| Compound | Case | Method | Remark | Result |
|---|---|---|---|---|
| H-terminated Si(110) except at the reaction site | reaction SnH4(g) → SnH3* + H* (dissociative adsorption) at two bonded surface atoms (bare Si and bare Si), cell cross-section 1.25 nm² parallel to the surface | HSE06-D3(BJ)//r2SCAN+rVV10 with a CCSD(T) cluster correction | not checked against measurements | adsorption energy before reaction, E(adsorbed) − E(separated) -0.60 eV; energy of reaction, from isolated reactants to product -2.77 eV |
| α-cristobalite SiO2(101) with 4.9 ≡Si-OH per nm² (one OH per surface Si bearing it) | etch step (*NH)(*O)2SiF + H(g) → (*O)2SiHF + *NH• (H• breaking the Si-N back bond, from the Si side; NH in place of one of the site's O neighbours), simulation cell with a 1.63 nm² cross-section parallel to the surface | RPBE//r2SCAN+rVV10 | not checked against measurements | E_ads of the reactant prior to reaction (more negative = stronger binding) 0.06 eV |